{"formula": "Si-I", "case": "native silicon interstitial (Si(i)), net spin 1 μB at charge +1 and 0 μB at charge 0, in a metastable form at charge 0", "xc": "DFT-r2SCAN", "remark": "one charge is never the lowest (negative U); such values missed their lab check", "reorganisation energy λ for q = +1, starting at the q = 0 equilibrium geometry [eV]": 0.40, "reorganisation energy λ for q = 0, starting at the q = +1 equilibrium geometry [eV]": 0.19}